Computed values

uncovered (111) face of copper, Co atom (in C4CoO4; bonded to 4 C, and to 3 Cu of the surface; one of 2 alike) of reacted Co2(CO)8 (split into 2 × C4CoO4 (on Cu)), coverage 1.14 per nm²
functional: PBEsol ΔSCF on r2SCAN+rVV10 geometries
remark: its lab check passed, but had no case like this; its calibration, in a metal, may not carry over; other products may be lower; less sure for a transition metal in a compound
core-level Co 2p3/2 binding energy (from the Fermi level, calibrated to one measured line): 779.87 eV